Calculated properties

r2SCAN gives Ge (germanium) a bulk modulus of 74 GPa. Measurements on Ge (Fd-3m) find a bulk modulus of 75 GPa (4-coordinated).